Computed values

AuZn2Ga, thin (110)-oriented layer, ≈7 Å thick, Au → Ag substitution at the outermost Au sites | rMS-RPBEl | calculated bandgap: 0.0 eV